Calculated properties

With r2SCAN+U, we obtain for rhombohedral K2MnNb6Cl18 [R-3, no. 148] a spin splitting between the valence band edges of 0.00 eV and an energy of the other spin channel's band edge above the conduction band minimum of 0.00 eV. With r2SCAN+U, we obtain for triclinic Fe9O10 [P-1, no. 2] a spin splitting between the valence band edges of 0.10 eV and an energy of the other spin channel's band edge above the conduction band minimum of 0.99 eV. With r2SCAN+rVV10, we obtain for rhombohedral Tl4Ce3NpS8 [R-3m, no. 166] a spin splitting between the valence band edges of 0.43 eV and an energy of the other spin channel's band edge above the conduction band minimum of 0.23 eV. With r2SCAN+U, we obtain for monoclinic CsNiO2 [C2/m, no. 12] a spin splitting between the valence band edges of 0.02 eV and an energy of the other spin channel's band edge above the conduction band minimum of 0.36 eV.